amorphous SiO2 with 4.1 OH/nm², reaction [CH2O3S]H* + RuO4 → [CH2O3S]ORuO2(OH)* at a full inhibitor layer of methanesulfonic acid (bound by MeSO3H + OH* → CH3SO3* + H2O; 3.4 per nm²), surface cell area 1.45 nm²
functional: HSE06-D3(BJ)//r2SCAN+rVV10
remark: not checked against measurements; an unconfirmed saddle; one patch of a glass that a learned potential made; the slab has a lower form
ETS − E(separated reactants): 0.89 eV
activation energy from the adsorbed state: 1.46 eV

amorphous Si40C44H60 (SiC:H, [H] = 42 at.%), reaction Si-C + H2 → Si-H + H-C of one molecule with one Si-C bond, arithmetic mean across 3 typical bonds
functional: r2SCAN+rVV10
remark: barely checked against measurements; the glass is a bond-switching model; probably about 0.2 eV too low, to judge by coupled cluster on molecules
transition state energy ETS (referenced to the free gas and pristine glass): 2.82 eV
transition-state energy above the molecule's lowest state beside the bond: 2.80 eV

bare Ru(0001), reaction Ru(EtCp)2 → C14H17Ru* + H* (by C-H scission; Ru(EtCp)2 = bis(ethylcyclopentadienyl)ruthenium) at a full inhibitor layer of aniline (bound by aniline → C6H6N* + ½ H2; 1.9 per nm²), 1.57 nm² cell
functional: r2SCAN+rVV10
remark: not checked against measurements
ETS − E(separated reactants): -0.77 eV
activation energy from the adsorbed state: 0.27 eV
shift of the transition-state energy by the inhibitor, inhibited less uninhibited surface, each at its best site: 1.53 eV
final-state energy with products adsorbed, relative to reactants at infinite separation: -1.58 eV

amorphous Al2O3 with 7.2 OH/nm², reaction O-[C3H9Si]* + AlMe2(OiPr) → O-AlMe(OiPr)* + [C3H9Si]Me (AlMe2(OiPr) = isopropoxodimethylaluminium) at a full inhibitor layer of (dimethylamino)trimethylsilane (bound by SiMe3(NMe2) + H* → SiC3H9* + C2H7N; 2.7 per nm²), surface cell area 1.11 nm²
functional: r2SCAN+rVV10
remark: not checked against measurements; one patch of a glass that a learned potential made; the slab has a lower form
ETS − E(separated reactants): 0.14 eV
activation energy from the adsorbed state: 1.47 eV
final-state energy with products adsorbed, relative to reactants at infinite separation: -0.76 eV
reaction energy from the separated reactants to the separated products: -0.48 eV